Computed values

r²SCAN run on 4H-SiC [P63mc], Sr on Si's site, on the 2a site with 4 C neighbours at a mean 1.88 Å finished: distance from the Sr atom to its nearest neighbour, C (charge +2) = 2.34 Å, displacement of the Sr atom from the lattice site (charge +2) = 0.04 Å, distance from the Sr atom to its nearest neighbour, C (charge +1) = 2.32 Å, displacement of the Sr atom from the lattice site (charge +1) = 0.05 Å, distance from the Sr atom to its nearest neighbour, C (charge 0) = 2.31 Å, displacement of the Sr atom from the lattice site (charge 0) = 0.17 Å